{"compound": "CoNiAl2", "space_group": "P4/mmm", "system": "+3% shear strain between [100] and [001]", "method": "DFT-PBE", "magnetic moment per atom [μ_B/atom]": 0.14}